Calculated properties

Task: estimate the harmonic transition-state theory on optB88-vdW//rev-vdW-DF2 result for the conversion of adsorbed CH3C(O)O and adsorbed oxygen into adsorbed CH2C(O)O and adsorbed OH on Ir(111) (remark: the same calculation in rev-vdW-DF2 missed its lab check on barriers).
Answer: log10 of the forward rate constant in s⁻¹ (200 °C, per site at unit coverages) -6.0, log10 of the forward rate constant in s⁻¹ (300 °C, per site at unit coverages) -2.8, log10 of the forward rate constant in s⁻¹ (400 °C, per site at unit coverages) -0.6 and log10 of the backward rate constant in s⁻¹ (300 °C, per site at unit coverages) 4.5

Q: What does harmonic transition-state theory on RPBE//rev-vdW-DF2 give for the reaction Mo((CH3)3CN)2Cl2* + Zn* → Mo((CH3)3CN)2Cl* + ZnCl* on Mo(110)?
A: The log10 of the forward rate constant in s⁻¹ (200 °C, per site at unit coverages) is 9.4, the log10 of the forward rate constant in s⁻¹ (300 °C, per site at unit coverages) is 10.1, the log10 of the forward rate constant in s⁻¹ (400 °C, per site at unit coverages) is 10.6 and the log10 of the backward rate constant in s⁻¹ (300 °C, per site at unit coverages) is 12.9.

Q: What does harmonic transition-state theory on r2SCAN+rVV10//rev-vdW-DF2 give for conversion of the ring species cyclo[C(CH2CH3)CH2CH2CH2CH2CH]* to cyclo[C(CH2CH3)CH2CH2CH2CHCH]* with release of H* onto Ru(10-11) (remark: the same calculation in rev-vdW-DF2 missed its lab check on barriers)?
A: The log10 of the forward rate constant in s⁻¹ (200 °C) is 12.4, the log10 of the forward rate constant in s⁻¹ (300 °C) is 12.5, the log10 of the forward rate constant in s⁻¹ (400 °C) is 12.6, the log10 of the backward rate constant in s⁻¹ (300 °C, per site at unit coverages) is 4.6 and the log10 of the reaction probability per collision from the gas (300 °C) is 0.0.

Q: What does harmonic transition-state theory on rev-vdW-DF2 give for Rh(C2H5)(PF3)2(ads) → Rh(PF3)2(ads) + C2H5(ads) on Rh(111) (remark: this method missed its lab check on barriers)?
A: The log10 of the forward rate constant in s⁻¹ (200 °C) is 8.5, the log10 of the forward rate constant in s⁻¹ (300 °C) is 9.2, the log10 of the forward rate constant in s⁻¹ (400 °C) is 9.8 and the log10 of the backward rate constant in s⁻¹ (300 °C, per site at unit coverages) is 9.4.

Q: What does harmonic transition-state theory on r2SCAN+rVV10//rev-vdW-DF2 give for the reaction MoCl4* + H* → MoCl3* + HCl* on Si-terminated Mo3Si(110) (remark: the same calculation in rev-vdW-DF2 missed its lab check on barriers; the saddle is only one stage's, and another may be higher; DFT didn't follow the whole path)?
A: The log10 of the forward rate constant in s⁻¹ (200 °C, per site at unit coverages) is 4.0, the log10 of the forward rate constant in s⁻¹ (300 °C, per site at unit coverages) is 5.7, the log10 of the forward rate constant in s⁻¹ (400 °C, per site at unit coverages) is 7.0 and the log10 of the backward rate constant in s⁻¹ (300 °C, per site at unit coverages) is 7.6.